Computed values

Task: estimate the DFT (r2SCAN) result for a (101̄2) slab of barium hafnium titanium oxide (Ba₃Hf₂TiO₉) (space group P3̄m1) (half a layer of O termination above Ba₃Hf₂TiO₃).
Answer: specific surface energy 1.41 J/m^2

Q: What does DFT (r2SCAN) give for a (001) slab of Mg-Pd-Ga compound Mg₂PdGa₂ (space group C2/m) (MgGa termination above MgPd)?
A: The specific surface energy is 0.91 J/m^2.

Q: What does DFT (r2SCAN) give for the fcc Ca (111) surface (space group Fm3̄m) (Ca termination above Ca)?
A: The specific surface energy is 0.50 J/m^2.

Q: What does r²SCAN+rVV10 give for the (10-1) surface of C4H6O7Sr (space group P21) (ending in H (out of CH) over 2 O, H, H, O, C, C (out of CH) and H)?
A: The specific surface energy is 0.42 J/m^2.

Task: estimate the r²SCAN+U result for a (001) slab of silver vanadium fluoride (Ag₂VF₆) (space group P4₂/mnm) (Ag termination above 2 F).
Answer: specific surface energy 0.29 J/m^2

Q: What does DFT (r2SCAN) give for the (101) surface of CuAuAl4 (space group P4/mmm) (ending in Al over Al and CuAu)?
A: The specific surface energy is 1.30 J/m^2.

Task: estimate the DFT (r2SCAN) result for a (101) slab of titanium silicide (Ti₂Si) (space group I4/mcm) (Ti termination above Si).
Answer: specific surface energy 2.26 J/m^2

Q: What does DFT (r2SCAN) give for the (111) surface of PbF2 (space group Fm-3m) (ending in F over Pb)?
A: The specific surface energy is 0.27 J/m^2.

Q: What does r²SCAN+U give for the orthorhombic FeGaO₃ (010) surface (O termination above half a layer of O and Fe)?
A: The specific surface energy is 1.43 J/m^2.

Task: estimate the DFT (r2SCAN) result for the (01-12) surface of LaGaN (space group R-3m) (ending in La over Ga).
Answer: specific surface energy 1.03 J/m^2

Task: estimate the DFT (r2SCAN) result for the Ca₃Ge₂As₄ (100) surface (space group P2₁/c) (Ca (out of CaGe) termination above half a layer of As, As, Ge (out of CaGe) and 2 Ca).
Answer: specific surface energy 0.81 J/m^2

Q: What does DFT (r2SCAN) give for the (0001) surface of Ba3CdTa2O9 (space group P-3m1) (ending in half a plane of Cd over Ba)?
A: The specific surface energy is 1.17 J/m^2.